First-principles data

At the DFT (r2SCAN) level, CuLu2S4 (space group Fd-3m) shows a volume per atom of 21.7 Å³ per atom.